First-principles data

We ran PBE on α-cristobalite SiO2 [P41212] (remark: doubtful: it includes the strain energy of another functional's geometry) and found that its energy relative to the Cmce structure is -8.09 meV/atom.